We ran PBEsol on InCdSb (space group P63mc) (remark: doubtful) and found that its average DOS within approximately ±0.2 eV of the Fermi level is 0.509 states/eV per atom.

When MoAs2 (space group P6_3/mmc) (at the lattice parameters of CrAs2) is calculated with PBEsol, the lowest zone-center optical phonon frequency (negative if imaginary) is 43.23 cm^-1.